| Formula | Space group | Functional | Result |
|---|---|---|---|
| La4P3Se | Cmmm | r2SCAN+rVV10 | lanthanum 5d density of states at the Fermi energy per eV per lanthanum atom 0.37; lanthanum 4f density of states at the Fermi energy per eV per lanthanum atom 0.050; phosphorus 3p density of states at the Fermi energy per eV per phosphorus atom 0.061; selenium 4p density of states at the Fermi energy per eV per selenium atom 0.040 |
| MoCo2Pt | I-4m2 | r²SCAN | molybdenum 4d density of states at the Fermi energy per eV per molybdenum atom 0.77; cobalt 3d density of states at the Fermi energy per eV per cobalt atom 0.44; platinum 5d density of states at the Fermi energy per eV per platinum atom 0.23 |